Within PBEsol, C substituting for N in TaMoN [P4/nmm] (1 in 8) is found to have an average DOS within approximately ±0.4 eV of the Fermi level of 0.276 states/eV per atom. A neutral Ge-on-Si antisite in trigonal Ti3Co3GeSi2 [P31m] (27-atom cell) was studied in PBEsol, where its average DOS within approximately ±0.4 eV of the Fermi level equals 0.731 states/eV per atom. N substituting for O in CsOs2O6 [I41/amd] (1 in 24) was studied in r2SCAN (remark: doubtful: the average over energy may be far from the value at the Fermi level itself, and can even change the other way), where its average DOS within approximately ±0.4 eV of the Fermi level equals 0.513 states/eV per atom. orthorhombic ScTi2N3 [Immm] was studied in TPSS, where its average DOS within approximately ±0.4 eV of the Fermi level equals 0.353 states/eV per atom. A neutral Se vacancy in In2GaTe2Se [P3m1] (24-atom cell) was studied in LDA, where its average DOS within approximately ±0.4 eV of the Fermi level equals 0.360 states/eV per atom. A neutral Th vacancy in hexagonal ThSi [P63/mmc] (32-atom cell) was studied in r2SCAN+SOC, where its average DOS within approximately ±0.4 eV of the Fermi level equals 0.699 states/eV per atom. Within LDA, a neutral Ta-on-Mo antisite (next to 6 Te) in TaMo3S6Te2 [P-6m2] (36-atom cell) (remark: doubtful) is found to have an average DOS within approximately ±0.4 eV of the Fermi level of 0.313 states/eV per atom. Within PBE, monoclinic HfTi2N3 [C2/c] is found to have an average DOS within approximately ±0.4 eV of the Fermi level of 0.402 states/eV per atom. A Ti-for-W substitution in monoclinic TaWMo2 [P2/m] (25% Ti) was studied in PBEsol, where its average DOS within approximately ±0.4 eV of the Fermi level equals 0.577 states/eV per atom. Within r2SCAN, GaAl [Pm] is found to have an average DOS within approximately ±0.4 eV of the Fermi level of 0.352 states/eV per atom. Within TPSS, a neutral Fe vacancy in tetragonal FePtNi6 [P4/mmm] (32-atom cell) is found to have an average DOS within approximately ±0.4 eV of the Fermi level of 1.208 states/eV per atom, a spin polarisation in the vicinity of the Fermi level of -55.45 %, a total magnetic moment per cell of 25.26 μB and a maximum local spin moment of 2.900 μB. Within AM05, HfTiC2 [R-3m] is found to have an average DOS within approximately ±0.4 eV of the Fermi level of 0.162 states/eV per atom.